Computed values

derived from perturbation theory for the dielectric response (r2SCAN) run on ScTeCl [Cmcm] finished: maximum principal refractive index n_max = 3.06, max. principal BEC of Sc = 5.16 e